Compound, Space group, Functional, Remark, Energy of formation [eV/atom]
tetragonal PbZnTe₂, P-4m2, SCAN, -, -0.25
tetragonal ZnPbF₆, P4/mmm, PBE, doubtful: it includes the strain energy of another functional's geometry, -1.88